First-principles data

CoIrRu (No. 107), Au_Ru defect, 1 in 9 by PBEsol+DMFT → highest long-lived on-site d-electron moment in the paramagnetic (PM) phase 0.609 Bohr magnetons, maximum equal-time d-shell moment 1.617 Bohr magnetons
Mn3Co4Al (I4/mmm) by PBEsol+DMFT → highest long-lived on-site d-electron moment in the paramagnetic (PM) phase 3.248 Bohr magnetons, maximum equal-time d-shell moment 3.467 Bohr magnetons
Pt₂Fe (No. 141), (001) face, 5.7 Å film by PBEsol+DMFT → highest long-lived on-site d-electron moment in the paramagnetic (PM) phase 2.961 Bohr magnetons, maximum equal-time d-shell moment 3.075 Bohr magnetons
ScMnNi4 (F-43m) by PBEsol+DMFT → highest long-lived on-site d-electron moment in the paramagnetic (PM) phase 3.783 Bohr magnetons, maximum equal-time d-shell moment 3.889 Bohr magnetons
TiDyGe, (001)-oriented film, about 8 Å thick, with Sc for the outermost Dy by PBEsol+DMFT → highest long-lived on-site d-electron moment in the paramagnetic (PM) phase 0.354 Bohr magnetons, maximum equal-time d-shell moment 1.665 Bohr magnetons, mass enhancement factor 1.320
Fe5Al (P4/mmm) by PBEsol+DMFT → highest long-lived on-site d-electron moment in the paramagnetic (PM) phase 1.900 Bohr magnetons, maximum equal-time d-shell moment 2.378 Bohr magnetons
Rh₂Mg (No. 227) by PBEsol+DMFT → highest long-lived on-site d-electron moment in the paramagnetic (PM) phase 0.123 Bohr magnetons, maximum equal-time d-shell moment 1.184 Bohr magnetons
Au₂Cu₄Co₂Ru (No. 71) by PBEsol+DMFT → highest long-lived on-site d-electron moment in the paramagnetic (PM) phase 1.515 Bohr magnetons, maximum equal-time d-shell moment 1.814 Bohr magnetons, mass enhancement factor 3.319
Al₃Co₄Ti₂ (No. 164) by PBEsol+DMFT → highest long-lived on-site d-electron moment in the paramagnetic (PM) phase 0.421 Bohr magnetons, maximum equal-time d-shell moment 1.594 Bohr magnetons
Nb₂O₃ (No. 15), (100) face, 8.2 Å film by PBEsol+DMFT → highest long-lived on-site d-electron moment in the paramagnetic (PM) phase 0.048 Bohr magnetons, maximum equal-time d-shell moment 1.503 Bohr magnetons, mass enhancement factor 1.089
RhSeI (No. 11), isolated sheet, 1 layer by PBEsol+DMFT → highest long-lived on-site d-electron moment in the paramagnetic (PM) phase 0.000 Bohr magnetons, maximum equal-time d-shell moment 1.159 Bohr magnetons
NiIrSe₄ (No. 12) by PBEsol+DMFT → highest long-lived on-site d-electron moment in the paramagnetic (PM) phase 0.053 Bohr magnetons, maximum equal-time d-shell moment 1.082 Bohr magnetons, mass enhancement factor 1.053
ordered Rb₀.₅K₀.₅AgTe (No. 164), Mn_Ag defect, 1 in 8 by PBEsol+DMFT → highest long-lived on-site d-electron moment in the paramagnetic (PM) phase 3.941 Bohr magnetons, maximum equal-time d-shell moment 3.972 Bohr magnetons
Mn₂PbBr₆ (No. 12), isolated sheet, 1 layer by PBEsol+DMFT → highest long-lived on-site d-electron moment in the paramagnetic (PM) phase 4.876 Bohr magnetons, maximum equal-time d-shell moment 4.888 Bohr magnetons
Ir₂Fe (No. 164), Co_Fe defect, 1 in 9 by PBEsol+DMFT → highest long-lived on-site d-electron moment in the paramagnetic (PM) phase 1.839 Bohr magnetons, maximum equal-time d-shell moment 2.425 Bohr magnetons
Mn2CoIrNi5 (Cm) by PBEsol+DMFT → highest long-lived on-site d-electron moment in the paramagnetic (PM) phase 3.452 Bohr magnetons, maximum equal-time d-shell moment 3.639 Bohr magnetons
Ti2Ir2CoCuAl2 (P-4m2), neutral Co vacancy, 32-atom cell by PBEsol+DMFT → highest long-lived on-site d-electron moment in the paramagnetic (PM) phase 0.728 Bohr magnetons, maximum equal-time d-shell moment 1.564 Bohr magnetons
B2 CoSc, (110) face, 6.5 Å film by PBEsol+DMFT → highest long-lived on-site d-electron moment in the paramagnetic (PM) phase 0.558 Bohr magnetons, maximum equal-time d-shell moment 1.528 Bohr magnetons, mass enhancement factor 1.665
rock salt SnSe, Mo_Sn defect, 1 in 16 by PBEsol+DMFT → highest long-lived on-site d-electron moment in the paramagnetic (PM) phase 3.073 Bohr magnetons, maximum equal-time d-shell moment 3.286 Bohr magnetons
α-V₂Zn₃O₈, Ir_Zn defect (site 2 of 2), 1 in 6 by PBEsol+DMFT → highest long-lived on-site d-electron moment in the paramagnetic (PM) phase 0.536 Bohr magnetons, maximum equal-time d-shell moment 1.544 Bohr magnetons
Ga₂NiRh₃ (No. 123), (110) face, 4.2 Å film by PBEsol+DMFT → highest long-lived on-site d-electron moment in the paramagnetic (PM) phase 0.526 Bohr magnetons, maximum equal-time d-shell moment 1.214 Bohr magnetons, mass enhancement factor 1.751
GaMnCa₂O₅ (No. 8), N_O defect (next to 1 Ga), 1 in 20 by PBEsol+DMFT → highest long-lived on-site d-electron moment in the paramagnetic (PM) phase 3.868 Bohr magnetons, maximum equal-time d-shell moment 3.957 Bohr magnetons
Sc2MnS4 (C2/m), As substituting for S (4-fold site), 1 in 16 by PBEsol+DMFT → highest long-lived on-site d-electron moment in the paramagnetic (PM) phase 4.740 Bohr magnetons, maximum equal-time d-shell moment 4.768 Bohr magnetons
NiPt₅, (010)-oriented film, about 12 Å thick by PBEsol+DMFT → highest long-lived on-site d-electron moment in the paramagnetic (PM) phase 0.498 Bohr magnetons, maximum equal-time d-shell moment 1.059 Bohr magnetons, mass enhancement factor 1.377